DFT results

With r²SCAN, we obtain for Al4La3Mg7 in C2/m an electron occupation of the 5d subshell per lanthanum atom of 2.5, a band center ε_5d − E_F of occupied La states of -1.53 eV, an electron occupation of the 4f subshell per lanthanum atom of 0.1, a band center ε_4f − E_F of occupied La states of -1.05 eV, an electron occupation of the 3p subshell per aluminum atom of 3.1 and a band center ε_3p − E_F of occupied Al states of -1.64 eV.
Calculations on Sc8SiSe4S3 in R-3m with r²SCAN yield an electron occupation of the 3p subshell per sulfur atom of 4.8 and a band center ε_3p − E_F of occupied S states of -5.67 eV.